First-principles data

Compound & Space group & Theory & Theoretical Eg [eV] & measured \\
\hline
Ga₁₂SbAs₂P₉ & Cm, no. 8 & HSE06 hybrid DFT & 1.18 & - \\
zirconia (ZrO₂) & Pbca, no. 61 & r2SCAN meta-GGA & 4.37 & ZrO2 (phase not stated): band gap 5.8 eV \\